Computed values

DD-PBE0 on HSE06 geometries gives a C interstitial (C_i) in GaAs (charge +1, spin 1/2, about C2v symmetry, nucleus: As with 1 C at 1.92 Å and 3 Ga at 2.46 to 2.61 Å, 1.92 Å from the atom with the most spin, mean of 2 alike) (remark: the isotropic part lacks core polarization) a Fermi contact hyperfine constant of ⁷⁵As of -25.8 MHz and a ⁷⁵As anisotropic hyperfine constant b (A∥ = a + 2b) of -7.44 MHz.